Simulation summary

With PBE+D3(BJ), we obtain for an ultrathin sheet of rhombohedral Sb₂Se₃ (3L) an energy of cleavage of 0.4 J/m2.

Calculations on an ultrathin sheet of ordered Sn₀.₅Ge₀.₅Se [P2₁/m] (thickness 1 layer) with rev-vdW-DF2 yield an energy of cleavage of 0.5 J/m2.